{"formula": "adsorbate-free Ru(0001)", "case": "O atom (bonded to 3 Ru of the surface) of the adsorbed product of the step MoO2Cl2 → MoOCl2* + O*, θ = 0.99 nm⁻²", "xc": "r2SCAN+rVV10", "remark": "the product may have lower forms", "bond length O-Ru (to the surface) [Å]": 1.98, "height above the adsorbate-free surface's top heavy atom [Å]": 1.2}
{"formula": "hydroxylated α-cristobalite SiO2(101) (single silanols, 4.9 OH/nm²)", "case": "O atom (in C4H11O3Si; bonded to C and Si; accepting an H bond from O) of the adsorbed product of the step O-Si(OEt)3* + H2O → O-Si(OH)(OEt)2* + EtOH (earlier: Si(OEt)4 binds at O-H and loses OEt as EtOH), θ = 0.61 nm⁻²", "xc": "HSE06 ΔSCF on r2SCAN+rVV10 geometries", "remark": "its lab check passed, but had no case like this; the product may have lower forms", "core-level O 1s binding energy (from the vacuum level of the adsorbate-free surface, calibrated to one measured line) [eV]": 538.18, "core-level O 1s binding-energy shift (relative to the substrate's own line) [eV]": 0.23}